Computed values

Pb4S3O [Pm, monoclinic]
functional: r2SCAN
remark: doubtful: it includes the strain energy of another functional's geometry
ΔE_mix vs. Pbcm PbO and Pbcm PbS: 112.6 meV atom⁻¹